First-principles data

InAl5Sb6 (P3m1), on the lattice of InGa5Sb6; PET-OMAD-S (machine-learned potential) (remark: without LO-TO splitting); highest Γ-point phonon frequency: 320 cm^-1
SrAsH (P21/m); ωB97X; computed band-gap energy: 5.45 eV
cubic Fr4ClBr3 (Pm-3m); optB88-vdW; effective mass of electrons: 0.33 m0
1T-HfS2 (P-3m1), at a pressure of 2 GPa; rev-vdW-DF2; cell volume per atom: 20.9 A^3/atom
tetragonal W-Ru compound W4Ru (I4/m); HSE06; computed band-gap energy: 0.00 eV
In2Al2Te3S3 (Cm); PBEsol+D3(BJ); directionally averaged hole effective mass (harmonic mean): 0.456 m0
tetragonal hafnium vanadium carbide Hf2V2C3 (I4/mmm); PBEsol; computed band-gap energy: 0.00 eV
BaTiAs2O8 (P-3); PBEsol (remark: without LO-TO splitting); highest Γ-point phonon frequency: 915 cm^-1